Formula	Symmetry	Theory	Remark	Calculated band gap [eV]	expt.
AlPt6La2Ge	C2/m	r²SCAN	-	0.00	-
In3PtIrTi3	P-6	r²SCAN	-	0.00	-
weissbergite (TlSbS2)	P-1	HSE06	-	1.87	band gap = 1.42 eV (thermal gap, conductivity vs temperature)
K2CuIn3Se6	C2/c	r²SCAN+rVV10	-	1.11	-
Ga2Eu3P4	C2/c	HSE06	-	0.81	-
PrCeNa2Se4	P2/m	HSE06	4f levels left out	2.69	-
Pb2C2O4Cl2	C2/m	HSE06	-	4.29	-
BiBO3	P2/c	r²SCAN	-	3.06	-
CaMn8S16	P-3m1	HSE06	-	0.00	-
Nb2Mn2Zn2O9	P-3c1	HSE06	-	3.16	-
Cu3O2	R-3m	r²SCAN	-	0.00	-
KTeOF3	P21	HSE06	-	5.92	-